First-principles data

DFT (r2SCAN) run on tetragonal La2MgNi4Sb3 (P-4m2, No. 115) finished: interband contribution to ε2 at 3 eV = 8.3, interband contribution to ε2 at 5 eV = 10
DFT (r2SCAN) run on orthorhombic Ca4Zn3Si (Pmm2, No. 25) finished: interband contribution to ε2 at 3 eV = 6.0, interband contribution to ε2 at 5 eV = 5.1